Simulation summary

| Formula | Space group | Method | Result |
|---|---|---|---|
| tetragonal Ir3Sc2Y | P4/mmm | DFT (r2SCAN) | unscreened free-electron (Drude) plasma energy 5.17 eV; lowest principal unscreened plasma frequency 4.50 eV; lowest plasmon energy 12.49 eV; localised surface plasmon Q factor (−ε1/ε2) for 633 nm light 0.80; solar absorptance αs (opaque) 37 %; luminous transmittance of a 10 nm thick film 41 % |
| rhombohedral Sr2Fe3SbP6O24 | R3 | r²SCAN+U | P 3p orbital occupancy per atom 1.0; barycentre of the filled part of the P 3p band referenced to the valence band edge Ev -5.14 eV; O 2p orbital occupancy per atom 5.1; barycentre of the filled part of the O 2p band referenced to the valence band edge Ev -2.95 eV |
| tetragonal Sr4SCl6 | P42/nmc | hybrid DFT (HSE06) | calculated lowest direct bandgap 5.21 eV; calculated Eg (with SOC) 5.21 eV |
| orthorhombic MoTiSi | Pnma | DFT (r2SCAN) | formation energy from the elements -0.66 eV atom⁻¹ |